First-principles data

formula & space group & functional & remark & ΔE$_{f}$ [eV/atom] \\
\hline
Au1 Ru1 Sr2 Zn6 & C2/m, monoclinic & HSE & doubtful & -0.2 \\